Computed values

Q: What does r2SCAN give for MgGeAsP (space group I212121, orthorhombic) (1 + 1 superlattice)?
A: The average distance from P to its 4 nearest neighbors is 2.448 Å.

Task: estimate the PBE result for In2Al2SbAs2P (space group Pmm2, orthorhombic) (1 + 1 superlattice).
Answer: average distance from P to its 4 nearest neighbors 2.519 Å